| crystal | symmetry | theory | result |
|---|---|---|---|
| Pt₃TeSe₅ | P3m1, #156 | DFT-PBE | calculated band gap 0.00 eV |
| Pb2HfRuO6 | C2/m | MACE-MPA-0 (machine-learned potential) | volume 13.5 Å³ per atom |